DFT results

PET-MAD-S 1.6 (machine-learned potential) gives monoclinic Fr6H2BrF3 (Cm, no. 8) an arithmetic mean of the Voigt and Reuss shear moduli of 4.65 GPa, a polycrystalline Young's modulus (Hill) of 12.75 GPa, a maximum phonon frequency at Γ (simulation cell) of 521.9 cm⁻¹, a Poisson's ratio (Voigt–Reuss–Hill average) of 0.371, a longitudinal sound velocity vl (polycrystalline) of 1.921 km/s and a speed of sound (shear waves, polycrystal) of 0.871 km/s.

r2SCAN+SOC predicts that Au substituting for Pt (next to 6 Mg and 3 Sc) in MgScPt (P31m) (1 in 18) has a mean density of states in a window of roughly ±0.4 eV centred on EF of 0.697 states/eV per atom.